Q: What does rigid-ion Morse (force field) give for MgO (No. 156)?
A: The frequency of the lowest Γ-point optical mode (negative values denote imaginary frequencies) is 69.59 cm-1.

Q: What does SevenNet-l3i5+D3(BJ) (machine-learned potential) give for Cu2InAlSe4 (I-4)?
A: The frequency of the lowest Γ-point optical mode (negative values denote imaginary frequencies) is 49.97 cm-1.

Q: What does r2SCAN meta-GGA give for AlGa₂P₂Sb (No. 119)?
A: The frequency of the lowest Γ-point optical mode (negative values denote imaginary frequencies) is 74.99 cm-1, the average κL at room temperature is 22.82 W m⁻¹ K⁻¹, the basal-plane (⊥ c) lattice thermal conductivity at room temperature is 26.11 W m⁻¹ K⁻¹ and the orientation-averaged phonon thermal conductivity at room temperature for isotopically pure material is 23.26 W m⁻¹ K⁻¹.

Task: estimate the SevenNet-l3i5 (machine-learned potential) result for AuBeO₄V (No. 82).
Answer: frequency of the lowest Γ-point optical mode (negative values denote imaginary frequencies) -42.30 cm-1

Task: estimate the PET-OMat-S (machine-learned potential) result for ordered In₀.₅Al₀.₅As₀.₇₅Sb₀.₂₅ (No. 160) (+2% uniaxial strain along [1-100]).
Answer: frequency of the lowest Γ-point optical mode (negative values denote imaginary frequencies) 19.92 cm-1

Q: What does MACE-MPA-0 (machine-learned potential) give for As₃B₂Ga₄Sb₃ (No. 156) (+0.5% biaxial strain in the (0001) plane)?
A: The frequency of the lowest Γ-point optical mode (negative values denote imaginary frequencies) is 28.93 cm-1.

Q: What does DFT (PBEsol) give for AuCa₂O₆Sc (No. 225)?
A: The frequency of the lowest Γ-point optical mode (negative values denote imaginary frequencies) is -227.7 cm-1, the ε∞ (isotropic average) is 5.723, the orientationally averaged refractive index in the long-wavelength limit is 2.392 and the optical birefringence (extraordinary minus ordinary) is 0.000.

Task: estimate the r²SCAN+D3(BJ) result for Ga₂O₆SnZn (No. 164).
Answer: frequency of the lowest Γ-point optical mode (negative values denote imaginary frequencies) 51.66 cm-1, average κL at room temperature 13.32 W m⁻¹ K⁻¹, basal-plane (⊥ c) lattice thermal conductivity at room temperature 18.63 W m⁻¹ K⁻¹ and orientation-averaged phonon thermal conductivity at room temperature for isotopically pure material 13.69 W m⁻¹ K⁻¹